Simulation summary

AuCu2In3 (P-3m1) by PET-OMat-S (machine-learned potential) → formation energy -0.1 eV per atom
ordered CdSe0.5Te0.5 (P4/mmm, tetragonal), P = 1.5 GPa by r2SCAN → lattice constant a 4.138 Å, lattice constant c 5.861 Å, density 7.138 g/cm³, mean distance to the nearest neighbour 2.926 Å